Simulation summary

According to r²SCAN+rVV10, the reaction Sn(NMe2)4 → Sn(NMe2)3* + NMe2* (dissociative adsorption) on bare monoclinic-phase ZrO₂(-111) (1.33 nm² supercell) has a Sn-O distance at the transition state (a bond that the reaction forms) of 2.56 Å, a N-Zr distance at the transition state (a bond that the reaction forms) of 2.18 Å and a Sn-N distance at the transition state (a bond that the reaction breaks) of 3.07 Å.